amorphous InGaZnO4 of low density (4.75 g/cm³), O atom (of a hydroxyl; neighbours Ga at 1.92 Å (which has 4 O), In at 2.15 Å (5 O); H at 0.973 Å; 0.97 Å from the defect) at interstitial H (charge +1; as a hydroxyl; nearest metals Ga at 2.6 Å, In at 2.8 Å, Ga at 2.9 Å, Zn at 3.0 Å and Zn at 3.4 Å) by r2SCAN with a full core hole (remark: such values missed their lab check; a learned potential made the glass) → oxygen K-edge absorption threshold shift ΔE relative to the same atom in the absence of the defect 2.54 eV, shift of the intensity-weighted mean energy of the O K-edge absorption vs. the same atom with the defect absent 0.92 eV